First-principles data

With r2SCAN+rVV10, we obtain for Cd2Zn5Cl12 (P1) a heat of formation of -1.3 eV atom⁻¹. With r2SCAN meta-GGA, we obtain for Sr2Cu2MgZrSe6 (P2_1/c) a heat of formation of -1.5 eV atom⁻¹. Calculations on TiAl2Ge (I4/mmm) with DFT-LDA yield a heat of formation of -0.4 eV atom⁻¹. Calculations on MgMo9Zn7Al18Ge (P1) with r2SCAN meta-GGA yield a heat of formation of -0.1 eV atom⁻¹. With r2SCANh, we obtain for KMoO2 (R-3m) a heat of formation of -1.8 eV atom⁻¹. With r2SCAN+U, we obtain for SrVSi2O6 (C2/c) a heat of formation of -3.1 eV atom⁻¹. Calculations on KSc17Se25 (Cm) with r2SCAN meta-GGA yield a heat of formation of -1.9 eV atom⁻¹. Calculations on Ac4PoTe5 (P2_1/c) with r2SCAN+rVV10 yield a heat of formation of -1.9 eV atom⁻¹.